First-principles data

Task: estimate the HSE06 result for the Pt_{Te} defect in alpha-TeO2 (space group P41212) (remark: this charge state isn't settled).
Answer: nearest-neighbour Pt–O distance, charge state +4 1.89 angstrom, Δr(Pt) from the lattice site, q = +4 0.82 angstrom, nearest-neighbour Pt–O distance, charge state +3 1.89 angstrom, Δr(Pt) from the lattice site, q = +3 0.86 angstrom, nearest-neighbour Pt–O distance, charge state +1 1.78 angstrom and Δr(Pt) from the lattice site, q = +1 0.36 angstrom

Task: estimate the binary-encounter-Bethe (BEB) theory on G0W0 levels//ωB97X-D3(BJ) result for gaseous Fe(acac)3 (name: tris(acetylacetonato)iron) (remark: not checked against measurements).
Answer: total EI cross section (10 eV) 0.976 Å², total EI cross section (12 eV) 2.79 Å², total EI cross section (15 eV) 7.24 Å², total EI cross section (20 eV) 17.9 Å², total EI cross section (30 eV) 33.8 Å² and total EI cross section (50 eV) 48.0 Å²

Q: What does rev-vdW-DF2 give for a MoO2Cl2 adsorbate on Si-terminated Mo3Si(110) bearing 7.4 Cl atoms nm⁻² (surface cell area 1.35 nm²) (remark: the layer rearranges into a higher form than its reference, and a lower one may exist)?
A: The net charge of the adsorbed species by Bader analysis is -2.47 e, the adsorption-induced work function change is 0.17 eV and the highest harmonic vibrational frequency of the adsorbate is 675 cm^-1.

Task: estimate the HSE06 result for interstitial-type O defect near the boundary of non-crystalline HfO2 on non-crystalline InGa3Zn2O8 (a-HfO2 side, 3.4 Å from interface 2, nearest neighbors 2 Hf and 1 O (q = +2), 3 Hf (q = -2)) (remark: one site in one model; a metastable level; the defect moves or rebonds away from this site; its depth differs with its charge; this method missed its lab check).
Answer: vertical transition level relative to the a-InGa3Zn2O8 valence band maximum, q = -1 → -2 2.96 eV, relaxation energy after the vertical transition from charge -1 to -2 1.72 eV and mass-weighted structural difference between the equilibrium geometries in charge states -1 and -2 4.8 amu^½ Å

Q: What does HSE06 (partly with r2SCAN force constants) + T-matrix and Boltzmann transport give for interstitial Fe in α-Al2O3 (space group R-3c) (charge +1, 3 unpaired electrons, no free-carrier scattering, 1e20 defects/cm³, averaged over directions) (remark: the same calculation in r2SCAN missed its lab check on dopants that give free carriers; the defect's scattering is probably a little low; leaves out scattering by the defect's spin or reorientation)?
A: The κ_lat at 300 K with defect-induced IFC changes alone (defect mass set to zero) is 28.0 W/m·K.

Q: What does r2SCAN give for an O atom (bonded to 3 Ga at 1.85 to 2.02 Å) in Ga2O3 (amorphous) (pristine, quenched model 8) (remark: such values missed their lab check; a learned potential made the glass)?
A: The ¹⁷O quadrupolar coupling constant C_Q is 6.48 MHz and the quadrupolar asymmetry parameter ηQ is 0.18.

Task: estimate the LAK with a full core hole on r2SCAN geometries result for an O atom (of a hydroxyl; neighbours Zn at 2.05 Å (which has 4 O), Zn at 2.06 Å (4 O), Zn at 2.09 Å (4 O); H at 1.005 Å; 1.0 Å from the defect) at interstitial H (charge +1; as a hydroxyl; nearest metals Zn at 2.3 Å, Zn at 2.4 Å, Zn at 2.8 Å, Zn at 2.9 Å and In at 2.9 Å) in non-crystalline In–Ga–Zn oxide with [In]:[Ga]:[Zn] = 1:3:6 (spectral broadening 1 eV, measured ZnO peak used as the energy calibration standard) (remark: such values missed their lab check; a learned potential made the glass).
Answer: rising-edge energy at 0.25 Mb in the O K-edge absorption spectrum 533.48 eV, center of gravity of the O K-edge absorption from 528 to 548 eV 539.45 eV, O K-edge XAS peak position (1st of 3 peaks) 537.0 eV, absorption peak position E_peak at the O K edge (peak 2 of 3) 539.2 eV and O K-edge absorption peak energy (3rd of 3 peaks) 546.2 eV

Q: What does r2SCAN+rVV10 give for Ge(111) with a full top-site H termination (one H per top Ge atom) after adsorbing 3.2 HCl per nm² (1.25 nm² surface cell) (remark: a rebuilt layer, which a real surface needn't reach)?
A: The mean Bader charge before the modification (lifted surface Ge bonded to 1 Cl and 1 H of the added atoms) is 0.31 e, the mean Bader charge after the modification (lifted surface Ge bonded to 1 Cl and 1 H of the added atoms) is 1.13 e, the mean length of the intact back bonds to Ge before the modification (lifted surface Ge bonded to 1 Cl and 1 H of the added atoms) is 2.438 Å and the mean length of the intact back bonds to Ge after the modification (lifted surface Ge bonded to 1 Cl and 1 H of the added atoms) is 2.421 Å.

Task: estimate the r2SCAN result for an O atom (bonded to 2 In, 1 Ga and 1 Zn; 2.66 Å from the defect) at an O vacancy holding two H (charge 0; as two H on metals; the missing O was bonded to 2 In and 2 Zn; nearest metals In at 2.2 Å, In at 2.2 Å, Zn at 2.4 Å, Zn at 3.1 Å and Zn at 3.1 Å) in amorphous In-Ga-Zn oxide (In:Ga:Zn = 2:1:3) (remark: not checked against measurements; a learned potential made the glass; with the core hole its sign may differ).
Answer: ΔEB(O 1s, initial state) with respect to the pristine-film O average 0.02 eV and initial-state contribution to the O 1s binding energy shift, referenced to the same atom with no defect present -0.06 eV

Q: What does rev-vdW-DF2 give for the reaction Ni(CH3NC(CH3)NCH2)* → Ni* + CH3NC(CH3)NCH2* on Ni/Si-terminated NiSi(010) (axes b < a < c) (remark: this method puts whole depositions too far uphill)?
A: The ΔrE for separately adsorbed species is -0.06 eV.

Q: What does r2SCAN give for an O atom (bonded to 2 In and 2 Zn; 1.93 Å from the defect) at interstitial H (charge -1; as a hydroxyl; nearest metals Zn at 2.5 Å, Zn at 2.6 Å, Zn at 2.7 Å, Zn at 2.7 Å and Zn at 2.8 Å) in amorphous indium-zinc oxide (1:3 In:Zn) (remark: such values missed their lab check; a learned potential made the glass; it may ionize in a larger cell; metals trap two of the electrons, and in HSE06 such forms are almost never as stable as charge +1; includes a lasting rearrangement of the glass)?
A: The ¹⁷O quadrupolar coupling constant C_Q is 3.14 MHz and the quadrupolar asymmetry parameter ηQ is 0.24.

Task: estimate the DD-RSH-CAM result for the O_{i} defect in Mg1 Se8 Zn7 (space group F-43m) (ordered alloy) (remark: a further charge may be stable; a lower state may be missing; this method missed its lab check).
Answer: maximum stable charge state 0.00 e and minimum stable charge state -2 e

Q: What does ωB97X-D3(BJ) give for the protolysis WOCl4 + CH3CH(CH3)OH → WO(CH3CH(CH3)O)Cl3 + HCl (gas phase)?
A: The entropy of activation at 298 K with respect to the free reactants (singlet channel, 1 bar standard state) is -176.7 J/(mol K) and the zero-point energy of the singlet transition state relative to the separated reactants is -9.6 kJ mol⁻¹.

Task: estimate the rev-vdW-DF2 result for the band of the Si-O stretch of OH bonded to Si (mixed with the bend of OH bonded to Si; motion of the slab's own bonds; the higher in wavenumber of 2 such; one mode per cell) at the reacting site before the step O-SiMe3* + ZrCp(NMe2)3 → O-Zr(C5H5)(NMe2)2* + SiMe3(NMe2) (earlier: SiMe3(NMe2) binds at O-H and loses NMe2 as HNMe2) on α-cristobalite SiO2(101) surface with 4.9 single silanol groups per nm² (cell area 1.6 nm²) (remark: such values missed their lab check in r2SCAN+rVV10).
Answer: harmonic vibrational frequency 928 cm^-1

Q: What does optB88-vdW//rev-vdW-DF2 give for Si2H6(ads) → SiH3SiH2(ads) + H(ads) on Me-amd-precovered (3.2 nm⁻²) Co/Si-terminated CoSi(100) (1.56 nm² cell, Me-amd: N,N'-dimethylacetamidinate) (remark: the same calculation in rev-vdW-DF2 missed its lab check on clean surfaces' barriers; it may split as it lands; the layer has a lower arrangement that the search missed)?
A: The Ea from the adsorbed reactant is 0.13 eV.

Task: estimate the PBEsol on r2SCAN geometries result for vacancy-mediated Os diffusion in C1 Ti1 (space group Fm-3m) (substitutional on the C site, paired with V_C) (remark: not checked against measurements; an upper bound; activation energies built on it missed their lab check).
Answer: Em (3D) 1.75 eV and highest saddle-point energy for solute jumps, relative to the most stable solute–vacancy pair 0.86 eV

Q: What does PBEsol give for C on S's site next to a vacancy of S in 2H-MoS2 (space group P63/mmc) (2H polytype, at the measured lattice, charge 0, C3v symmetry)?
A: The average distance between the defect C atom and 3 neighboring Mo atoms is 1.963 angstrom.

Q: What does ωB97M-V/SMD//B3LYP-D4 with no outer waters give for [PtCl2(OH)2]²⁻(aq) (square planar, S = 0)?
A: The net atomic charge of platinum from intrinsic atomic orbitals is 0.66 e, the mean IAO charge of the coordinated chlorine atoms is -0.66 e, the average IAO charge per hydroxide ligand is -0.67 e and the maximum hydrogen IAO charge is 0.363 e.

Q: What does r2SCAN+rVV10 give for one chlorine atom on free-standing single-layer hexagonal BN containing a single nitrogen vacancy (through-sheet diffusion saddle point, relaxed defect differs above and below, one side chosen as upper)?
A: The out-of-plane height above the sheet mid-plane is -0.21 angstrom, the partial charge on Cl (Bader) is -0.85 e, the magnetic moment in the PAW sphere of Cl is 0.04 Bohr magnetons, the nearest-neighbour Cl(guest)–B(sheet) separation is 1.75 angstrom, the largest sheet-atom displacement is 1.39 angstrom and the deformation energy E_def of the sheet is 3.74 eV.

Q: What does RPBE on r2SCAN geometries give for one impact of a neutral 50 eV Ar atom on bare MgO(100) (incident along the normal, aimed at a point 0.1 Å from the middle of the widest gap between the top atoms, on a line that passes 1.40 Å from O at the top and 1.45 Å from Mg at the top, slab at 0 K) (remark: not checked against measurements; one trajectory, not a mean)?
A: The lasting ΔE: relaxed slab with Ar and whatever it lost, at rest, minus pristine slab and free Ar is 6.38 eV.

Task: estimate the ωB97M-V/SMD//B3LYP-D4 with no outer waters result for [Au(SO4)(OH)]²⁻(aq) (linear, singlet, ligand bound by 1 sulfuryl O; ligand, in any protonation state: sulfate).
Answer: net atomic charge of gold from intrinsic atomic orbitals 0.47 e, IAO fragment charge of the SO4 ligand -1.77 e, hydroxide ligand IAO charge -0.70 e and maximum hydrogen IAO charge 0.379 e

Q: What does HSE06 on r2SCAN geometries give for a Ga atom (bonded to 5 O at 1.87 to 2.15 Å) in non-crystalline In–Ga–Zn oxide with [In]:[Ga]:[Zn] = 3:2:1 (pristine, quenched model 6) (remark: such values missed their lab check; a learned potential made the glass)?
A: The quadrupole interaction constant C_Q of the ⁷¹Ga nucleus is -12.4 MHz.

Task: estimate the r2SCAN result for the bound Cl–vacancy pair, with the vacancy on the C site, in C1 W2 (space group P-31m) (energetically preferred site on the carbon sublattice, chlorine adjacent to 6 W and 7 C).
Answer: partial charge on chlorine from Bader analysis -0.76 e and V_Bader(Cl) 14.4 Å^3

Q: What does PBEsol on rescaled r2SCAN geometries give for the O_{i} defect in C2 Si1 Ti3 (space group P63/mmc) (O kicks out one C and occupies its site, H2O and H2 partial pressures of 1 bar each, neglecting compound formation) (remark: not checked against measurements; the lowest interstitial has a host atom off its site, which may take a high barrier to reach; beyond the dilute limit, so only a formal value)?
A: The log10 of the oxygen solubility (atoms per host atom) at 100 °C is 0.6, the log10 of the oxygen solubility (atoms per host atom) at 400 °C is -0.6 and the log10 of the oxygen solubility (atoms per host atom) at 800 °C is -0.9.

Q: What does RPBE on r2SCAN geometries give for the recoil ejection of TiO from the surface of initially bare TiN(100), then modified (N replaced by 2 O: 8.4 per nm²) (kick along the outward normal to the group TiO as a whole with ligands that it shared with its neighbours, which has 1 Ti-N, 3 Ti-O and 2 O-Ti bonds to the surface and whose Ti lies 2.55 Å below the highest atom, 0.71 nm² cell at 0 K) (remark: not checked against measurements)?
A: The unrelaxed removal energy of neutral TiO (all atoms fixed) is 10.07 eV.

Task: estimate the optB88-vdW//rev-vdW-DF2 result for HCOOH* → COOH* + H* on ethylbenzene-precovered Ru(10-15) (1.8 molecules/nm²) (1.69 nm² cell, PhEt: ethylbenzene) (remark: the same calculation in rev-vdW-DF2 missed its lab check on clean surfaces' barriers; an adsorbed state may be short-lived; the saddle is mainly another motion than the bond's breaking).
Answer: Ea from the adsorbed reactant 0.16 eV

Task: estimate the RPBE//rev-vdW-DF2 result for MoOCl3(ads) → MoOCl2(ads) + Cl(ads) on Mo(110) at a H precoverage of 10.7 nm⁻² (surface cell area 1.12 nm²) (remark: the barrier may be too low, as DFT didn't follow the whole path).
Answer: transition-state energy referenced to the vapour-phase reactant -1.92 eV and coverage-induced shift of the transition-state energy from its clean-surface value, both relative to the gas phase 1.08 eV

Task: estimate the HSE06 result for B on Si's site with added H near the interface of pseudomorphic Si0.75Ge0.25 on Si(001) (7.6 Å into the Si0.75Ge0.25 from interface 1) (remark: one site in one model; shallow levels aren't counted).
Answer: lowest-energy charge state over the entire Si0.75Ge0.25 bandgap 0.00 e

Q: What does PBEsol on r2SCAN geometries give for a lattice Ga atom given an initial recoil energy in Ga1 Sb1 (space group F-43m) (6.91 eV PKA bonded to 4 Sb, 144-atom supercell, 0 K, recoil along [0.34 0.92 -1], 49° from the direction to a bonded neighbor, impact parameter 1.1 Å relative to the Ga atom 4.2 Å ahead, single trajectory) (remark: not checked against measurements)?
A: The total formation energy of the relaxed residual defects is 3.18 eV.

Q: What does r2SCAN+rVV10 give for a Mo atom (bonded to O and 4 Cl, and to 2 Co of the surface) of intact adsorbed MoOCl4 on clean Co(0001) (at a coverage of 1.19/nm²) (remark: at best metastable, as a reacted form is lower)?
A: The bonded Mo–O distance is 1.92 angstrom, the smallest bonded Mo–Cl distance is 2.31 angstrom, the d_max(Mo–Cl) is 2.66 angstrom, the shortest Mo–Co_surf bond distance is 2.44 angstrom, the longest Mo–Co bond length to the surface is 3.15 angstrom and the vertical position with respect to the top non-H surface atom prior to adsorption is 2.1 angstrom.

Q: What does HSE06 give for the Os_{Si} defect in 4H-SiC (4H polytype, charge +2, spin 1, on the quasi-cubic site of Si, about C3v symmetry, nucleus: C with 4 Si at 1.87 to 1.90 Å, 3.64 Å from the atom with the most spin, mean of 6 alike)?
A: The ¹³C Fermi contact term a is 1.20 MHz, the anisotropic ¹³C HFC A_aniso (A∥ = A_iso + 2A_aniso) is 0.53 MHz, the Voronoi spin population of the atom is 0.005 electrons and the local p-channel spin population (PAW-sphere projection) is 0.003 electrons.

Task: estimate the rev-vdW-DF2 result for MoOCl4 adsorbed on Si-terminated tetragonal MoSi2(112) precovered with 16.9 Si per nm² (1.24 nm² cell) (remark: the surface itself rearranges; the layer rearranges into a lower form than its reference; the layer has a lower arrangement that the search missed).
Answer: intramolecular Mo–O bond length of the adsorbed species 2.34 angstrom